Computed values

Within PBEsol, monoclinic Cs2Rb2IBr3 in Cm, No. 8 is found to have an electron effective mass m* of 0.36 m₀. Zr4GeC2As in P-6m2 was studied in WC, where its DOS near EF (about ±0.2 eV) equals 0.380 states/eV per atom. Within PBEsol, orthorhombic MgVO3 in Cmcm, No. 63 (-0.8% biaxial strain in the (100) plane) is found to have a maximum site-projected spin moment of 0.750 μB, an E_strained − E_unstrained of 1.470 meV per atom and an average in-plane stress (tensile positive) of -2.150 GPa. Within MACE-MPA-0 (machine-learned potential), monoclinic RbNaMgO2 in C2/c, No. 15 (remark: without LO-TO splitting) is found to have a highest Γ-point phonon frequency of 518 cm⁻¹. Within HSE06, rhombohedral LiThNSe in R-3m, No. 166 is found to have an atomic volume of 18.9 A^3/atom. Within WC, BaMgPd2Zn2 in P-3m1 (-0.5% biaxial strain in the (11-20) plane) is found to have an atomic volume of 20.8 A^3/atom. orthorhombic CaBiN in Pmmn, No. 59 was studied in PBEsol (remark: doubtful), where its DOS near EF (about ±0.2 eV) equals 0.160 states/eV per atom. BaMg2AgSi in I4mm was studied in PET-OMAD-S (machine-learned potential), where its lowest Γ-point phonon frequency excluding acoustic modes (imaginary reported as negative) equals 88.85 cm⁻¹. Within MACE-MPA-0 (machine-learned potential), orthorhombic In3Al2P3As2 in Imm2, No. 44 is found to have a ΔEf of -0.35 eV per atom. trigonal Nb4ZrS9Te in P3m1, No. 156 was studied in rVV10, where its lowest Γ-point phonon frequency excluding acoustic modes (imaginary reported as negative) equals 17.03 cm⁻¹. Within r²SCAN, tetragonal LaTiAlGe2 in I-4m2, No. 119 (remark: doubtful) is found to have an intrinsic resistivity at 300 K of 93.9 μΩ·cm. monoclinic Na3LiCu4S4 in C2/m, No. 12 was studied in PET-OMat-S+D3(BJ) (machine-learned potential), where its ΔEf equals -0.74 eV per atom.